{"compound": "monoclinic hafnium(IV) oxide", "system": "Sr substitutional on Hf, charge -2", "method": "r²SCAN", "Bader charge of O (one atom 2.3 Å from the defect's centre, the lower in value of 2 sorts there) [e]": -1.34, "Bader charge of O (mean over 2 atoms 2.3 Å from the defect's centre, the higher in value of 2 sorts there) [e]": -1.28, "Bader charge of O (mean over 2 atoms 2.4 Å from the defect's centre, the lower in value of 2 sorts there) [e]": -1.34, "Bader charge of O (one atom 2.4 Å from the defect's centre, the higher in value of 2 sorts there) [e]": -1.28, "Bader charge of O (one atom 2.5 Å from the defect's centre) [e]": -1.35, "Bader charge of Hf (one atom 3.3 Å from the defect's centre) [e]": 2.62}
{"compound": "rutile tin(IV) oxide", "system": "As substitutional on Sn, charge +1", "method": "r²SCAN", "Bader charge of O (mean over 6 atoms 1.9 Å from the defect's centre) [e]": -1.22, "Bader charge of Sn (mean over 2 atoms 3.2 Å from the defect's centre) [e]": 2.57, "Bader charge of O (mean over 4 atoms 3.6 Å from the defect's centre) [e]": -1.28, "Bader charge of Sn (mean over 3 atoms 3.7 Å from the defect's centre) [e]": 2.57}
{"compound": "α-cristobalite SiO2(101) slab with single (Q3) silanols at a coverage of 4.9 nm⁻²", "system": "O atom (in C6H20HfN3O3Sn; bonded to Hf and Sn; accepting an H bond from O) of the adsorbed product of the step Sn-O-H* + Hf(NMe2)4 → Sn-O-Hf(NMe2)3* + HNMe2 (earlier: SnCl4 binds at O-H and loses Cl as HCl, then H2O replaces the grafted group's Cl with OH, releasing HCl (three times)), coverage 0.61 per nm²", "method": "r2SCAN on r2SCAN+rVV10 geometries", "remark": "the product may have lower forms", "Bader charge of O (ground state) [e]": -1.24, "Bader charge of O (with the core hole, counting its charge) [e]": -0.76, "adsorbate's gain of Bader electrons with the core hole (which overstates the charge transfer)": 0.16}
{"compound": "monoclinic gallium sesquioxide", "system": "complex formed by a Ga-site vacancy and a Sn substitutional on Ga, charge -2, on the Ga site with 4 O at 1.84 to 1.87 Å", "method": "r²SCAN", "Bader charge of O (mean over 2 atoms 2.0 Å from the defect's centre) [e]": -1.28, "Bader charge of O (mean over 4 atoms 2.1 Å from the defect's centre) [e]": -1.29, "Bader charge of Ga (mean over 4 atoms 2.9 Å from the defect's centre) [e]": 1.97, "Bader charge of Ga (mean over 3 atoms 3.4 Å from the defect's centre) [e]": 1.91, "Bader charge of O (mean over 2 atoms 3.8 Å from the defect's centre) [e]": -1.27, "Bader charge of Ga (mean over 2 atoms 5.0 Å from the defect's centre) [e]": 1.98}